Computed values

When the (0001) surface of W2C (space group P-31m) (ending in half a plane of C over 3 W) is calculated with r²SCAN, the work function Φ is 5.32 eV. In the lab, W2C (phase not stated) shows a work function of 4.58 eV (Richardson constant 190 A/cm2K2).

We ran r²SCAN on the (10-10) surface of PdVS2 (space group P-6m2) (ending in V over PdS2) and found that its work function Φ is 3.89 eV.

We ran r²SCAN on the (101) surface of La8Ir5Pd (space group I-4) (ending in Ir over Pd) and found that its work function Φ is 3.26 eV.

We ran r²SCAN on the (10-11) surface of Ti5Ga4 (space group P63/mcm) (ending in Ga over Ti and TiGa) and found that its work function Φ is 4.05 eV.